Calculated properties

C14H16ClNO2 in #4 was studied in r²SCAN+rVV10, where its 2p orbital population per C atom (occupied states) equals 2.8, its band center ε_2p − E_VBM of occupied C states equals -4.51 eV, its 1s orbital population per H atom (occupied states) equals 0.7, its band center ε_1s − E_VBM of occupied H states equals -4.81 eV, its 2p orbital population per O atom (occupied states) equals 4.5 and its band center ε_2p − E_VBM of occupied O states equals -2.92 eV.